DFT results

When a substitutional Ir impurity at the Si site (Ir_{Si}) in 4H-silicon carbide (space group P6₃mc, hexagonal) (4H, hexagonal Si site, charge state +1) is calculated with r²SCAN, the distance from Ir to C (the 3 nearest C) is 1.98 Å, the stretching force constant between Ir and C (the 3 nearest C) is 11.9 eV/Å², the distance from Ir to C (the 4th nearest C) is 2.01 Å and the stretching force constant between Ir and C (the 4th nearest C) is 11.7 eV/Å². We ran GGA-PBEsol on substitutional Ir (Ir_{C}) in cubic diamond (carbon) (q = +1) (remark: from a small supercell, whose images affect the defect strongly) and found that its distance from Ir to C (the 4 nearest C) is 1.83 Å and its stretching force constant between Ir and C (the 4 nearest C) is 34.2 eV/Å².